Simulation summary

a free-standing (111) film of 5 cation layers cut from monoclinic (P21/c) Hf0.5Zr0.5O2, Hf and Zr in alternate planes, at -1.5% biaxial strain, bare by r²SCAN+rVV10 (remark: not checked against measurements; the k-mesh can miss a band edge) -> depth of the bulk conduction band minimum below the higher of the two surface vacuum levels 3.03 eV, χ (bulk CBM, lower-E_vac side) 3.00 eV
PF3(ads) → PF2(ads) + F(ads) on the Rh(211) surface by non-spin-polarized r²SCAN+rVV10//rev-vdW-DF2 (remark: the same calculation in rev-vdW-DF2 missed its lab check; these minima needn't be the lowest) -> ΔE‡_fwd relative to the local minimum adjoining the TS on the reactant side 0.246 eV, reverse barrier height measured from the first local minimum past the saddle point 0.659 eV
gaseous MgCp2⁻, doublet, anion of: bis(cyclopentadienyl)magnesium by ωB97X-D3(BJ) (remark: the ion is at best metastable) -> shortest center-to-ligand Mg-C distance 2.440 angstrom, largest Mg–C separation between centre and ligand 2.845 angstrom, θ(Cp-Mg-Cp) 141 deg
Si solutes at the coherent Σ3 (112) twin, tilt axis [1-10], in bcc Mo, substitutional at Mo site, 8.22 solute atoms/nm² by PBEsol + Landauer transport (remark: the same calculation in r2SCAN missed its lab check on pure metals' clean boundaries; may not be converged) -> increase in resistance-area product over the clean boundary 0.556 fΩ m², resistance-area product 1.20 fΩ m², R̄ 59.9 %, area-normalized Landauer conductance 0.4974 ×10¹⁵ S/m²
SiFI* decomposition to SiI* + F* on the Si termination of C49-TiSi2(021) in the a < c < b cell setting by optB88-vdW//rev-vdW-DF2 (remark: the same calculation in rev-vdW-DF2 missed its lab check) -> activation energy from the adsorbed reactant 0.81 eV
NiAs-type CuSn, monocrystalline with (0001) top facet, current flow along [11-20], zero surface specularity by r²SCAN + a Boltzmann size-effect model (remark: not checked against measurements; its bulk resistivity comes from a calculation that missed its lab check) -> square-wire resistivity at 295 K and 5 nm linewidth 24.8 μΩ cm, square-wire resistivity at 295 K and 10 nm linewidth 15.0 μΩ cm, square-wire resistivity at 295 K and 20 nm linewidth 10.0 μΩ cm
clean (0001) surface of ruthenium, reaction Hf(MeCp)2Me(OMe) → C14H19HfO* + H* (by C-H scission; Hf(MeCp)2Me(OMe) = methoxo(methyl)bis(methylcyclopentadienyl)hafnium) at a full inhibitor layer of butanethiol (bound by BuSH → C4H9S* + ½ H2; 5.7 per nm²), less one molecule per cell,, in-plane cell area 1.57 nm² by r²SCAN+rVV10 (remark: not checked against measurements; an unconfirmed saddle) -> ΔE_TS (vs. separated reactants) 1.21 eV, E_a from the adsorbed state 1.99 eV, ΔE_TS, inhibited minus uninhibited surface, each at its best site 3.54 eV
protolytic elimination of C2H6 from Zn(C2H5)2 + CH3OH to form Zn(C2H5)(CH3O) in the gas phase by transition-state theory with Eckart tunneling on CCSD(T)//ωB97X-D3(BJ) (remark: the same calculation in ωB97M-V missed its lab check on rates; its basis overbinds saddles with such heavy atoms, so the barrier is probably too low) -> base-10 logarithm of the limiting high-pressure rate constant k_∞ in cm³ molecule⁻¹ s⁻¹ at 100 °C -21.9, base-10 logarithm of the limiting high-pressure rate constant k_∞ in cm³ molecule⁻¹ s⁻¹ at 200 °C -20.4, base-10 logarithm of the limiting high-pressure rate constant k_∞ in cm³ molecule⁻¹ s⁻¹ at 300 °C -19.3, base-10 logarithm of the limiting high-pressure rate constant k_∞ in cm³ molecule⁻¹ s⁻¹ at 400 °C -18.5
solid Hf2(C6H18N4Si)2(NMe2)4 (C6H18N4Si has SMILES CN(C)[Si]([N-2])(N(C)C)N(C)C), molecular solid, P21/c, 2 f.u. per primitive cell by rev-vdW-DF2 -> density 1.778 g/cm^3, unique-axis cell parameter 13.812 angstrom, Γ-point frequency of the lowest optical branch 25 1/cm
non-crystalline HfO2 with 6.7 surface OH groups per square nanometer, reaction O-H* + Hf(NEtMe)4 → O-Hf(NEtMe)3* + HNEtMe (Hf(NEtMe)4 = tetrakis(ethylmethylamido)hafnium) at a full inhibitor layer of acetylacetone (enol) (bound by Hacac + OH* → C5H7O2* + H2O; 3.3 per nm²), surface cell area 1.19 nm², p = 10 Pa by transition-state theory on optB88-vdW//r²SCAN+rVV10 (remark: not checked against measurements; a surface atom is drawn up, over an unknown barrier; an unconfirmed saddle; one patch of a glass that a learned potential made; with estimated vibrations) -> log10(k_rev/s⁻¹) at 250 °C 5.3, log10 of the reaction probability at 250 °C -20.1
β-Si3N4(0001) with 6.0 OH and 6.0 NH per nm², reaction O-H* + HfCp(OMe)3 → O-Hf(C5H5)(OMe)2* + MeOH (HfCp(OMe)3 = (cyclopentadienyl)trimethoxohafnium), 1.50 nm² cell by optB88-vdW//r²SCAN+rVV10 (remark: not checked against measurements; the slab has a lower form) -> reaction energy from the separated reactants to the adsorbed products -1.73 eV, energy of the separated products relative to the separated reactants -1.04 eV, by-product desorption energy 0.69 eV
monoclinic ZrO2(-111) hydroxylated to 4.5 bridged OH groups/nm², C atom (in C6H4N3; bonded to H and 2 C; one of 4 alike) of reacted benzotriazole (split into C6H4N3 (on Zr) and H (on O)), surface coverage 0.75 nm⁻² by PBEsol ΔSCF on r²SCAN+rVV10 geometries (remark: its lab check passed, but had no case like this; other products may be lower) -> binding energy E_b of the carbon 1s level with respect to the vacuum level of the surface without adsorbates (calibrated to one measured line) 289.67 eV
otherwise chlorine-terminated Si(001) 2x1 surface, reaction SiH3CH3(g) → SiH2CH3* + H* (dissociative adsorption) at the two atoms of one dimer (bare Si and bare Si), in-plane supercell area 2.36 nm² by transition-state theory on HSE06-D3(BJ)//r²SCAN+rVV10 with a CCSD(T) cluster correction (remark: r2SCAN+rVV10 missed its lab check on barriers) -> log10 of the rate coefficient in s⁻¹ for crossing the barrier out of the adsorbed state at 800 °C 10.8, log10 of the rate coefficient in s⁻¹ for crossing the barrier out of the adsorbed state at 1000 °C 11.1
Si(001)-(2×1) with spectator H adatoms and a single P atom buried directly below the reaction site, reaction Ge2H6(g) → GeH3* + GeH3* (dissociative adsorption) at the two atoms of one dimer (bare Si and bare Si), in-plane supercell area 2.36 nm² by transition-state theory on RPBE//r²SCAN+rVV10 (remark: r2SCAN+rVV10 missed its lab check on barriers; a lower path may exist) -> log10 of the rate in s⁻¹ per unoccupied site for gas-phase reactant at 1 Torr crossing the barrier at 400 °C -5.1, log10 of the rate in s⁻¹ per unoccupied site for gas-phase reactant at 1 Torr crossing the barrier at 600 °C -3.3, log10 of the rate in s⁻¹ per unoccupied site for gas-phase reactant at 1 Torr crossing the barrier at 800 °C -2.2, log10 of the rate in s⁻¹ per unoccupied site for gas-phase reactant at 1 Torr crossing the barrier at 1000 °C -1.4
amorphous InGaZnO4, In atom (neighbours O at 2.08, 2.10, 2.13, 2.15 and 2.16 Å; nearest metal Zn at 2.94 Å; 4.05 Å from the defect) at interstitial H (charge 0; as H on metal; nearest metals Zn at 1.6 Å, In at 2.0 Å, Zn at 2.5 Å, Zn at 2.7 Å and Ga at 3.0 Å) by DFT-r2SCAN (remark: a learned potential made the glass; the structure isn't a minimum in HSE06; this method's Ga and In couplings were 30 to 70% too small in two measured radicals; the isotropic part lacks core polarization; this form is never the stable one in HSE06) -> A_iso(¹¹⁵In) -38.0 MHz, ¹¹⁵In hyperfine coupling tensor principal component (smallest in magnitude) -36.4 MHz, middle eigenvalue of the In-115 hyperfine matrix (ordered by magnitude) -38.2 MHz, principal ¹¹⁵In hyperfine coupling constant of greatest magnitude -39.2 MHz
SiBrN(CH3)2* → N(CH3)2* + SiBr* on Si-terminated tetragonal WSi2(112) by harmonic transition-state theory on r²SCAN+rVV10//rev-vdW-DF2 (remark: the same calculation in rev-vdW-DF2 missed its lab check on barriers) -> log₁₀ of the forward rate constant k_f (s⁻¹) at 200 °C 12.1, log₁₀ of the forward rate constant k_f (s⁻¹) at 300 °C 12.3, log₁₀ of the forward rate constant k_f (s⁻¹) at 400 °C 12.4, log10 of the site-normalized backward rate constant in s⁻¹ at unit coverages, 300 °C 10.5